Simulation summary

the gas-phase abstraction AlH(CH3)2 + F → AlH(CH2)(CH3) + HF
functional: ωB97X-D3(BJ)
entropy of the doublet transition state relative to the separated reactants at 298 K and 1 bar: -128.1 J/(mol K)
zero-point energy correction to the activation enthalpy from separated reactants (doublet pathway): -3.6 kJ mol⁻¹

bimolecular gas-phase abstraction step Br + RhH(CO)4 → Rh(CO)4 + HBr
functional: ωB97X-D3(BJ)
entropy of the doublet transition state relative to the separated reactants at 298 K and 1 bar: -102.4 J/(mol K)
zero-point energy correction to the activation enthalpy from separated reactants (doublet pathway): -7.8 kJ mol⁻¹

gas-phase reaction Mo(MeCp)(CO)(NO) + Si(OH)(OSiH3)3 → MoH(OSi(OSiH3)3)(MeCp)(CO)(NO), second reactant: a molecular model of a lone silanol; surface modeled: silica
functional: ωB97X-D3(BJ)
activation entropy at 298 K and 1 bar relative to the separated reactants on the singlet surface: -229.1 J/(mol K)
zero-point energy of the singlet transition state relative to the separated reactants: -4.9 kJ mol⁻¹

gas-phase proton-transfer reaction Al(CH3)2(OH) + H2O → Al(CH3)(OH)2 + CH4
functional: ωB97X-D3(BJ)
activation entropy at 298 K and 1 bar relative to the separated reactants on the singlet surface: -154.3 J/(mol K)
zero-point energy of the singlet transition state relative to the separated reactants: 0.2 kJ mol⁻¹

the gas-phase protolysis Rh(EtCp)(CO)2 + CH3OH → Rh(CH3O)(CO)2 + EtCpH, EtCpH: 1-ethylcyclopentadiene
functional: ωB97X-D3(BJ)
activation entropy at 298 K and 1 bar relative to the separated reactants on the singlet surface: -171.3 J/(mol K)
zero-point energy of the singlet transition state relative to the separated reactants: -7.9 kJ mol⁻¹

SiHCl2CH3 + Al(CH3)3 → SiHCl(CH3)2 + Al(CH3)2Cl (gas-phase ligand exchange)
functional: ωB97X-D3(BJ)
activation entropy at 298 K and 1 bar relative to the separated reactants on the singlet surface: -194.7 J/(mol K)
zero-point energy of the singlet transition state relative to the separated reactants: 8.9 kJ mol⁻¹

the gas-phase abstraction Ni(Me-amd)2 + H → Ni(CH3NC(CH2)NCH3)(Me-amd) + H2, Me-amd: N,N'-dimethylacetamidinate
functional: ωB97X-D3(BJ)
entropy of the doublet transition state relative to the separated reactants at 298 K and 1 bar: -94.4 J/(mol K)
zero-point energy correction to the activation enthalpy from separated reactants (doublet pathway): -6.6 kJ mol⁻¹

the gas-phase ligand exchange Rh(Me-amd)(CO)2 + SiH2Cl2 → RhCl(CO)2 + SiH2ClN(C(CH3)(NCH3))(CH3), Me-amd: N,N'-dimethylacetamidinate
functional: ωB97X-D3(BJ)
activation entropy at 298 K and 1 bar relative to the separated reactants on the singlet surface: -199.8 J/(mol K)
zero-point energy of the singlet transition state relative to the separated reactants: 9.8 kJ mol⁻¹

gas-phase abstraction Rh(EtCp)(cod) + H → Rh(cyclo[C(CH2CH2)CHCHCHCH])(cod) + H2, cod: 1,5-cyclooctadiene
functional: ωB97X-D3(BJ)
entropy of the doublet transition state relative to the separated reactants at 298 K and 1 bar: -97.1 J/(mol K)
zero-point energy correction to the activation enthalpy from separated reactants (doublet pathway): -6.7 kJ mol⁻¹

abstraction Sn(CH3)4(g) + CH3(g) → Sn(CH2)(CH3)3(g) + CH4(g)
functional: ωB97X-D3(BJ)
entropy of the doublet transition state relative to the separated reactants at 298 K and 1 bar: -104.9 J/(mol K)
zero-point energy correction to the activation enthalpy from separated reactants (doublet pathway): -2.6 kJ mol⁻¹

gas-phase proton-transfer reaction Pt(CH3)2(CO)2 + HBr → Pt(CH3)Br(CO)2 + CH4
functional: ωB97X-D3(BJ)
activation entropy at 298 K and 1 bar relative to the separated reactants on the singlet surface: -146.2 J/(mol K)
zero-point energy of the singlet transition state relative to the separated reactants: 1.0 kJ mol⁻¹

MoF6 + In(CH3)3 → Mo(CH3)F5 + In(CH3)2F (gas-phase ligand exchange)
functional: ωB97X-D3(BJ) (ωB97X-V for some structures)
activation entropy at 298 K and 1 bar relative to the separated reactants on the singlet surface: -186.4 J/(mol K)
zero-point energy of the singlet transition state relative to the separated reactants: 7.5 kJ mol⁻¹

gas-phase ligand metathesis Rh(hfac)(CO)2 + Al(CH3)2Cl → RhCl(CO)2 + Al(hfac)(CH3)2, hfac: hexafluoroacetylacetonate
functional: ωB97X-D3(BJ)
activation entropy at 298 K and 1 bar relative to the separated reactants on the singlet surface: -196.7 J/(mol K)
zero-point energy of the singlet transition state relative to the separated reactants: 3.0 kJ mol⁻¹

abstraction WOF4(g) + SiH3(g) → WOF3(g) + SiH3F(g)
functional: ωB97X-D3(BJ)
entropy of the doublet transition state relative to the separated reactants at 298 K and 1 bar: -147.9 J/(mol K)
zero-point energy correction to the activation enthalpy from separated reactants (doublet pathway): 8.0 kJ mol⁻¹

protolytic ligand substitution of MoBr4(g) with HN(CH3)2(g) that produces Mo(N(CH3)2)Br3(g) and releases HBr(g)
functional: ωB97X-D3(BJ)
ΔS‡(298 K, 1 bar) from separated reactants on the triplet surface: -148.0 J/(mol K)
ΔZPE‡ relative to separated reactants (triplet path): -12.9 kJ mol⁻¹

the gas-phase oxygen transfer Ir(C2H4)(acac) + N2O → IrO(C2H4)(acac) + N2, acac: acetylacetonate
functional: ωB97X-D3(BJ)
ΔS‡(298 K, 1 bar) from separated reactants on the triplet surface: -146.0 J/(mol K)
ΔZPE‡ relative to separated reactants (triplet path): -5.2 kJ mol⁻¹